Simulation summary

Sn₅RhCa (space group P4/mmm)
functional: DFT-LDA
DOS near EF (about ±0.2 eV): 0.352 states/eV per atom

ZnPd₂Pt₂ (space group Immm)
functional: r2SCAN meta-GGA
DOS near EF (about ±0.2 eV): 0.947 states/eV per atom